Computed values

HSE06 gives O9Se2V2 (P2_1/c) a calculated minimum direct band gap of 3.21 eV and a calculated band gap including spin-orbit coupling of 3.21 eV.